DFT results

Calculations on a neutral Se vacancy (site 1 of 2) in Cd2SSe (R3m) (32-atom cell, from the pure elements) with r²SCAN yield a defect formation energy of 2.99 eV.
With PET-OMAD-S (machine-learned potential), we obtain for a neutral Ti self-interstitial (Ti(i)) in fcc titanium (27-atom supercell, referenced to the pure elements) a defect formation energy of 2.84 eV.
With optB88-vdW, we obtain for a neutral Te antisite on the Se site (Te(Se)) (site 4 of 4) in ordered InTe0.5Se0.5 (P1) (32-atom supercell, referenced to the pure elements) (remark: doubtful: it includes the strain energy of another functional's geometry) a defect formation energy of 0.62 eV.
With PET-OMAD-S (machine-learned potential), we obtain for the neutral N vacancy (V(N)) in C1 N1 Nb1 Ta1 (P3m1) (36-atom supercell, referenced to the pure elements) a defect formation energy of 3.58 eV.
With PBE, we obtain for a neutral Sc-on-Y antisite in YSc2InN4 (R3m) (32-atom cell, from the pure elements) a defect formation energy of -0.40 eV.
Calculations on a neutral Ni-on-Si antisite in NiSi2 (Fm-3m) (24-atom cell, Ni-rich) with MACE-MPA-0 (machine-learned potential) yield a defect formation energy of -0.99 eV.
Calculations on a neutral Fe antisite on the Hf site (Fe(Hf)) (13-fold site) in Fe1 Ga2 Hf6 (P-62m) (27-atom supercell, referenced to the pure elements) with AM05 (remark: doubtful: it includes the strain energy of another functional's geometry) yield a defect formation energy of 1.49 eV.
Calculations on the neutral Nb vacancy (V(Nb)) in C2 Nb1 Ti3 (Imm2) (24-atom supercell, referenced to the pure elements) with PBEsol yield a defect formation energy of 4.57 eV.
Calculations on a neutral Se antisite on the Te site (Se(Te)) (site 1 of 3) in ordered MoSe0.5Te1.5 (P3m1) (24-atom supercell, referenced to the pure elements) with MACE-MPA-0 (machine-learned potential) (remark: doubtful: it includes the strain energy of another functional's geometry) yield a defect formation energy of -0.51 eV.
Calculations on the neutral Li interstitial (Li(i)) in tetragonal strontium titanium oxide (I4/mcm) (40-atom supercell, referenced to the pure elements) with PBEsol yield a defect formation energy of 0.84 eV.
With SevenNet-0+D3(BJ) (machine-learned potential), we obtain for the neutral Si vacancy (V(Si)) (site 3 of 3) in ordered Ge1.5Si1.5N4 (Pm) (28-atom supercell, referenced to the pure elements) a defect formation energy of 11.16 eV.
With PET-OMat-S (machine-learned potential), we obtain for the neutral Ti vacancy (V(Ti)) (site 2 of 2) in ordered Hf0.5Ti0.5Si1.5Ge0.5 (Cm) (24-atom supercell, referenced to the pure elements) a defect formation energy of 2.83 eV.
With PW91, we obtain for a neutral Mn vacancy in CrMnO4 (Cmmm) (24-atom cell, from the pure elements) (remark: doubtful: it includes the strain energy of another functional's geometry) a defect formation energy of 6.52 eV.
With LDA, we obtain for a neutral Ti vacancy (site 1 of 2) in HfTiSi2 (Pmc21) (32-atom cell, from the pure elements) a defect formation energy of 3.51 eV.
With PBE, we obtain for the neutral Mg vacancy (V(Mg)) in As2 Mg1 Sn1 (R3m) (28-atom supercell, referenced to the pure elements) a defect formation energy of 2.87 eV.
With r²SCAN, we obtain for the neutral Ge vacancy (V(Ge)) in Ge1 O6 Si2 (C2) (36-atom supercell, referenced to the pure elements) a defect formation energy of 13.12 eV.
With PBEsol, we obtain for a neutral Hf vacancy (next to 5 C and 1 N) in Hf3C2N (I4/mmm) (30-atom cell, from the pure elements) a defect formation energy of 7.77 eV.
With revPBE+D3(BJ), we obtain for a neutral O self-interstitial (O(i)) in ordered Ga1.5Al0.5O3 (Cm) (30-atom supercell, referenced to the pure elements) (remark: doubtful: it includes the strain energy of another functional's geometry) a defect formation energy of 2.44 eV.
Calculations on the neutral Al vacancy (V(Al)) in B2 nickel monoaluminide (Pm-3m) (32-site supercell, μ_Ni at the Ni-rich limit) with MACE-MPA-0 (machine-learned potential) yield a defect formation energy of 1.08 eV.
Calculations on a neutral Ba vacancy in BaFe2Se3 (Cmcm) (24-atom cell, from the pure elements) with PBEsol (remark: doubtful: it includes the strain energy of another functional's geometry) yield a defect formation energy of 3.65 eV.
Calculations on a neutral Nb vacancy in TiNbC2 (R-3m) (28-atom cell, from the pure elements) with r²SCAN yield a defect formation energy of 6.20 eV.
Calculations on the neutral Ti vacancy (V(Ti)) in ordered Hf0.5Ti0.5N (Pmmn) (32-atom supercell, referenced to the pure elements) with PBE (remark: doubtful: it includes the strain energy of another functional's geometry) yield a defect formation energy of 2.81 eV.
With PBE, we obtain for the neutral In vacancy (V(In)) (4-fold site) in Ga1 In1 O3 (Cm) (30-atom supercell, referenced to the pure elements) (remark: doubtful: it includes the strain energy of another functional's geometry) a defect formation energy of 6.79 eV.
With PBE, we obtain for the neutral O vacancy (V(O)) (next to 1 Sn and 1 Ti) in Ba3 O9 Sn1 Ti2 (Cmm2) (30-atom supercell, referenced to the pure elements) (remark: doubtful: it includes the strain energy of another functional's geometry) a defect formation energy of 3.93 eV.